HfTaN3 in Pnma was studied in r2SCAN meta-GGA, where its density equals 12.62 g cm⁻³, its energy relative to competing phases equals 68 meV per atom and its cohesive energy (E_coh) equals 7.22 eV per atom.
Mn4AlGeC2 in P-6m2 was studied in r²SCAN+rVV10, where its density equals 6.43 g cm⁻³, its energy relative to competing phases equals 49 meV per atom, its cohesive energy (E_coh) equals 4.78 eV per atom and its electronic density of states at the Fermi level N(EF) equals 0.44 per eV per atom.
Within DFT (PBEsol), Cu10Sn3 in P63/m is found to have a density of 9.27 g cm⁻³, an energy relative to competing phases of 19 meV per atom and an electronic density of states at the Fermi level N(EF) of 0.23 per eV per atom. In the lab, Cu10Sn3 (ζ-bronze, P63) shows a density of 8.95 g/cm³ (directly measured density).
the Mn-Fe-Al compound Mn₃FeAl₄ in P4/mmm was studied in r2SCAN meta-GGA, where its density equals 5.00 g cm⁻³, its energy relative to competing phases equals 2 meV per atom, its cohesive energy (E_coh) equals 3.90 eV per atom and its electronic density of states at the Fermi level N(EF) equals 0.46 per eV per atom.
Ga₂Al₃O₈ (gallium aluminum oxide) in C2/m was studied in r2SCAN meta-GGA, where its density equals 4.57 g cm⁻³, its energy relative to competing phases equals 93 meV per atom, its cohesive energy (E_coh) equals 5.62 eV per atom and its electronic density of states at the Fermi level N(EF) equals 0.25 per eV per atom.
Within r2SCAN meta-GGA, Cu24PdTi4Mo3Se32 in I-42m is found to have a density of 5.48 g cm⁻³, an energy relative to competing phases of 15 meV per atom, a cohesive energy (E_coh) of 3.85 eV per atom and an electronic density of states at the Fermi level N(EF) of 0.22 per eV per atom.
Zr4AlGe7 in I-4m2 was studied in r2SCAN meta-GGA, where its density equals 6.87 g cm⁻³, its energy relative to competing phases equals -3 meV per atom, its cohesive energy (E_coh) equals 5.10 eV per atom and its electronic density of states at the Fermi level N(EF) equals 0.19 per eV per atom.
Y₂OS₂ in P2₁/c was studied in r2SCAN meta-GGA, where its density equals 4.43 g cm⁻³, its energy relative to competing phases equals 12 meV per atom and its cohesive energy (E_coh) equals 6.34 eV per atom.
Within optB86b-vdW, Sb2TeS2 in R-3m is found to have a density of 5.36 g cm⁻³ and an energy relative to competing phases of 91 meV per atom.
SrInAs (strontium indium arsenide) in Pnma was studied in r2SCAN meta-GGA, where its density equals 5.22 g cm⁻³, its energy relative to competing phases equals 13 meV per atom, its cohesive energy (E_coh) equals 3.30 eV per atom and its electronic density of states at the Fermi level N(EF) equals 0.12 per eV per atom.
Pd₂S₃ (palladium sulfide) in Pmmn was studied in r²SCAN+rVV10, where its density equals 4.84 g cm⁻³, its energy relative to competing phases equals 88 meV per atom and its cohesive energy (E_coh) equals 3.91 eV per atom.
Within r²SCAN+rVV10, NaIrSe2 in P-3m1 is found to have a density of 7.66 g cm⁻³, an energy relative to competing phases of -21 meV per atom and a cohesive energy (E_coh) of 4.26 eV per atom.